Q: What does PET-OMAD-S (machine-learned potential) give for Ge4Mg3Zn5 (P-43m)?
A: The volume per atom is 18.7 Å³ per atom.

Task: estimate the DFT (PBEsol) result for Ti3CuRh2 (P4/mmm).
Answer: volume per atom 14.3 Å³ per atom

Task: estimate the r2SCAN meta-GGA result for C2MgMnO6 (R-3) (-1% biaxial strain in the (10-10) plane).
Answer: volume per atom 9.6 Å³ per atom

Task: estimate the rVV10 result for GaTiO (P4/nmm).
Answer: volume per atom 14.5 Å³ per atom

Q: What does DFT (PBEsol) give for AgSSeY (P3m1) (-0.5% biaxial strain in the (0001) plane)?
A: The volume per atom is 23.6 Å³ per atom.

Q: What does DFT-LDA give for SiTiV (P4/nmm) (+2% uniaxial strain along [100])?
A: The volume per atom is 13.7 Å³ per atom.

Q: What does MS-PBEl give for Sc2O2Se (P-3m1) (-1% uniaxial strain along [0001])?
A: The volume per atom is 14.7 Å³ per atom.

Q: What does DFT (PBEsol) give for AlCa3 (P-6m2)?
A: The volume per atom is 34.1 Å³ per atom.